Simulation summary

* TiVW14 in Cmmm: r2SCAN imaginary part of the dielectric constant due to interband transitions at 0.5 eV 43, imaginary part of the dielectric constant due to interband transitions at 0.75 eV 34, imaginary part of the dielectric constant due to interband transitions at 1 eV 35, imaginary part of the dielectric constant due to interband transitions at 1.25 eV 36, imaginary part of the dielectric constant due to interband transitions at 1.5 eV 32, imaginary part of the dielectric constant due to interband transitions at 2 eV 25
* Ni2Rh4IrPt in P4/mmm: r2SCAN imaginary part of the dielectric constant due to interband transitions at 3 eV 15, imaginary part of the dielectric constant due to interband transitions at 5 eV 5.2
* V5Cr4Ir in P4/mmm: r2SCAN imaginary part of the dielectric constant due to interband transitions at 0.5 eV 73, imaginary part of the dielectric constant due to interband transitions at 0.75 eV 42, imaginary part of the dielectric constant due to interband transitions at 1 eV 31, imaginary part of the dielectric constant due to interband transitions at 1.25 eV 27, imaginary part of the dielectric constant due to interband transitions at 1.5 eV 25, imaginary part of the dielectric constant due to interband transitions at 2 eV 32
* YMoGe in Pnma: r2SCAN imaginary part of the dielectric constant due to interband transitions at 3 eV 15, imaginary part of the dielectric constant due to interband transitions at 5 eV 8.8